DFT results

Task: estimate the r²SCAN result for Au5Si2Bi2 in P-1.
Answer: mean Bader basin volume (Au) 23.7 Å³, mean Bader basin volume (Si) 13.1 Å³ and mean Bader basin volume (Bi) 25.4 Å³

Q: What does r2SCAN+rVV10 give for C₁₆H₁₃ClINO in P1̄, no. 2?
A: The mean Bader basin volume (C) is 10.6 Å³, the mean Bader basin volume (H) is 6.5 Å³, the mean Bader basin volume (O) is 18.7 Å³, the mean Bader basin volume (N) is 10.7 Å³, the mean Bader basin volume (I) is 45.2 Å³ and the mean Bader basin volume (Cl) is 29.3 Å³.

Q: What does r2SCAN+rVV10 give for C₇H₇N₃ in Pca2₁, no. 29?
A: The mean Bader basin volume (C) is 10.1 Å³, the mean Bader basin volume (H) is 4.8 Å³ and the mean Bader basin volume (N) is 17.5 Å³.

Q: What does r²SCAN give for Ag₄ZnGa in Pmm2, no. 25?
A: The mean Bader basin volume (Ag) is 17.5 Å³, the mean Bader basin volume (Zn) is 14.1 Å³ and the mean Bader basin volume (Ga) is 15.6 Å³.

Q: What does r²SCAN give for W₂Mo₅ in R3̄m, no. 166?
A: The mean Bader basin volume (W) is 16.9 Å³ and the mean Bader basin volume (Mo) is 15.2 Å³.

Q: What does r²SCAN give for BaHgSn in P6₃/mmc, no. 194?
A: The mean Bader basin volume (Ba) is 30.0 Å³, the mean Bader basin volume (Hg) is 33.8 Å³ and the mean Bader basin volume (Sn) is 38.8 Å³.

Task: estimate the r²SCAN result for Eu₂F₅ in C2/c, no. 15.
Answer: mean Bader basin volume (Eu) 15.7 Å³ and mean Bader basin volume (F) 14.0 Å³

Task: estimate the r²SCAN result for Ca₂CeThN₄ in P2/m, no. 10.
Answer: mean Bader basin volume (Ca) 12.8 Å³, mean Bader basin volume (Ce) 16.9 Å³, mean Bader basin volume (Th) 18.8 Å³ and mean Bader basin volume (N) 17.2 Å³

Q: What does r²SCAN give for LuNiPb in P6̄2m, no. 189?
A: The mean Bader basin volume (Lu) is 15.3 Å³, the mean Bader basin volume (Ni) is 18.3 Å³ and the mean Bader basin volume (Pb) is 25.7 Å³.

Task: estimate the r²SCAN result for YRuSn₃ in I4mm, no. 107.
Answer: mean Bader basin volume (Y) 19.0 Å³, mean Bader basin volume (Ru) 23.6 Å³ and mean Bader basin volume (Sn) 26.3 Å³

Q: What does r2SCAN+rVV10 give for LiSbOS in Pca2₁, no. 29?
A: The mean Bader basin volume (Li) is 3.4 Å³, the mean Bader basin volume (Sb) is 24.1 Å³, the mean Bader basin volume (O) is 18.1 Å³ and the mean Bader basin volume (S) is 28.6 Å³.

Task: estimate the r2SCAN+rVV10 result for Y₆P₂Te₃S in C2/m, no. 12.
Answer: mean Bader basin volume (Y) 16.1 Å³, mean Bader basin volume (P) 31.2 Å³, mean Bader basin volume (Te) 39.0 Å³ and mean Bader basin volume (S) 28.5 Å³